Simulation summary

Within SOGGA11, a neutral native carbon interstitial (C_i) in WNb5C3 (P3m1) (pure-element reservoirs, 36-atom supercell) (remark: doubtful: it includes the strain energy of another functional's geometry) is found to have an energy of formation of -1.5 eV.

A neutral Al-on-In antisite in Zr2InAl (P4/mmm) (32-atom cell, from the pure elements) was studied in r²SCAN+D3(BJ), where its energy of formation equals 0.1 eV.

Neutral carbon in an interstitial position (C_i) in Bi3In4 (R-3) (In-rich limit, 28-atom supercell) was studied in DFT-HSE06 (remark: doubtful: it includes the strain energy of another functional's geometry), where its energy of formation equals 3.1 eV.

A neutral copper vacancy (V_Cu) (next to 6 Cu and 6 Zn) in Zn4Cu7Ni (P-1) (pure-element reservoirs, 24-atom supercell) was studied in r²SCAN+rVV10, where its energy of formation equals 0.8 eV.

A neutral niobium-on-molybdenum antisite defect (Nb_Mo) in MoWNbTa (Cmm2) (pure-element reservoirs, 36-atom supercell) was studied in DFT-PBEsol, where its energy of formation equals 0.1 eV.

Within DFT-HSE06, a neutral iron-on-zinc antisite defect (Fe_Zn) in ZnFe2MnN (P4/mmm) (pure-element reservoirs, 30-atom supercell) (remark: doubtful: it includes the strain energy of another functional's geometry) is found to have an energy of formation of 0.0 eV.

A neutral gold-on-magnesium antisite defect (Au_Mg) in AuMg3N (Pm-3m) (pure-element reservoirs, 40-atom supercell) was studied in MS-B86bl (remark: doubtful: it includes the strain energy of another functional's geometry), where its energy of formation equals 1.4 eV.

A neutral bismuth vacancy (V_Bi) in BiAuCs2 (Cmcm) (pure-element reservoirs, 32-atom supercell) was studied in DFT-r2SCAN (remark: doubtful: it includes the strain energy of another functional's geometry), where its energy of formation equals 2.4 eV.

A neutral niobium-on-vanadium antisite defect (Nb_V) in Ga2V2Nb (P4/mbm) (pure-element reservoirs, 30-atom supercell) was studied in DFT-r2SCAN, where its energy of formation equals -0.3 eV.

Within r²SCAN+D3(BJ)-ATM+SOC, a neutral C vacancy (next to 4 Ti and 2 W) in WTiC2 (Pmm2) (32-atom cell, from the pure elements) (remark: doubtful: it includes the strain energy of another functional's geometry) is found to have an energy of formation of 0.6 eV.

Within DFT-r2SCAN, a neutral Ti vacancy in La5Ti2O12 (C2/m) (38-atom cell, from the pure elements) is found to have an energy of formation of 16.7 eV.

A neutral titanium vacancy (V_Ti) (site 1 of 2) in Ti4HfTe10 (P-3m1) (pure-element reservoirs, 45-atom supercell) was studied in r²SCAN+D3(BJ), where its energy of formation equals 4.3 eV.

A neutral native tellurium interstitial (Te_i) in PtSeTe (P-3m1) (pure-element reservoirs, 24-atom supercell) was studied in DFT (LDA) (remark: doubtful: it includes the strain energy of another functional's geometry), where its energy of formation equals 2.6 eV.

Within DFT-HSE06, a neutral Cu interstitial in Mn2CrGeS6 (R3) (30-atom cell, from the pure elements) (remark: doubtful: it includes the strain energy of another functional's geometry) is found to have an energy of formation of -0.3 eV.

Within DFT-HSE06, a neutral niobium-on-titanium antisite defect (Nb_Ti) in Al2Nb5TiC4 (P-3m1) (pure-element reservoirs, 48-atom supercell) (remark: doubtful: it includes the strain energy of another functional's geometry) is found to have an energy of formation of 0.5 eV.

Within optB88-vdW, a neutral zirconium vacancy (V_Zr) in Pd2ZrSi2 (Cmc21) (pure-element reservoirs, 30-atom supercell) (remark: doubtful: it includes the strain energy of another functional's geometry) is found to have an energy of formation of 3.0 eV.

Within PET-MAD-S 1.6 (machine-learned potential), a neutral F interstitial in GaB2As2Sb (Cm) (30-atom cell, from the pure elements) is found to have an energy of formation of -1.9 eV.

Within DFT-PBEsol, a neutral aluminum-on-hafnium antisite defect (Al_Hf) in Al3IrHf2 (R-3m) (pure-element reservoirs, 24-atom supercell) is found to have an energy of formation of 1.2 eV.

A neutral antimony-on-aluminum antisite defect (Sb_Al) (next to 1 As and 3 P) in Al4PAsSb2 (R3m) (pure-element reservoirs, 32-atom supercell) was studied in SevenNet-0 (machine-learned potential), where its energy of formation equals 1.4 eV.

Within revTPSS, neutral copper in an interstitial position (Cu_i) in Al5InP6 (C222) (pure-element reservoirs, 24-atom supercell) (remark: doubtful: it includes the strain energy of another functional's geometry) is found to have an energy of formation of 1.8 eV.

A neutral boron vacancy (V_B) (site 6 of 8) in Co3Fe5B8 (Pm) (pure-element reservoirs, 32-atom supercell) was studied in DFT-HSE06 (remark: doubtful: it includes the strain energy of another functional's geometry), where its energy of formation equals 0.8 eV.

A neutral Y-on-Bi antisite in YAuBi2 (P4/mmm) (32-atom cell, from the pure elements) was studied in vdW-DF3-opt1, where its energy of formation equals -1.5 eV.

Within GAM, a neutral selenium vacancy (V_Se) (site 4 of 5) in a sheet of Ga6Se5S (pure-element reservoirs, 36-atom supercell) (remark: doubtful: it includes the strain energy of another functional's geometry) is found to have an energy of formation of 2.0 eV.

Within OFR2, a neutral tellurium vacancy (V_Te) in AuCsTe2Se (C2/c) (pure-element reservoirs, 40-atom supercell) (remark: doubtful: it includes the strain energy of another functional's geometry) is found to have an energy of formation of 0.5 eV.

A neutral silicon vacancy (V_Si) (site 3 of 11) in Ge5Si11 (Cm) (Ge-rich limit, 32-atom supercell) was studied in AM05 (remark: doubtful: it includes the strain energy of another functional's geometry), where its energy of formation equals 2.5 eV.

Within r²SCAN+SOC, neutral fluorine in an interstitial position (F_i) in AlGa6As7 (C2) (pure-element reservoirs, 56-atom supercell) (remark: doubtful: it includes the strain energy of another functional's geometry) is found to have an energy of formation of -2.3 eV.

A neutral Zn-on-Ge antisite (site 1 of 2) in Zn3In2Ge3N8 (Cmm2) (32-atom cell, from the pure elements) was studied in DFT-HSE06 (remark: doubtful: it includes the strain energy of another functional's geometry), where its energy of formation equals 1.0 eV.

A neutral Ag vacancy (site 1 of 4) in Ag9Zn2Al (P4/mmm) (24-atom cell, from the pure elements) was studied in DFT-r2SCAN, where its energy of formation equals 0.7 eV.

A neutral Sb-on-In antisite (site 1 of 3) in In3Ga4AlSb8 (Cm) (48-atom cell, from the pure elements) was studied in DFT-PBEsol (remark: doubtful), where its energy of formation equals 1.3 eV.

Within DFT-PBEsol, neutral hydrogen in an interstitial position (H_i) in Zr6B2CS3 (P-1) (pure-element reservoirs, 36-atom supercell) is found to have an energy of formation of 0.1 eV.

Within PET-OMat-S (machine-learned potential), a neutral Al-on-Cr antisite in CrFe2Al (P4/mmm) (32-atom cell, from the pure elements) is found to have an energy of formation of -1.2 eV.

A neutral native scandium interstitial (Sc_i) in BiSc4Sb2 (I-42d) (pure-element reservoirs, 28-atom supercell) was studied in r²SCAN+SOC (remark: doubtful: it includes the strain energy of another functional's geometry), where its energy of formation equals 2.8 eV.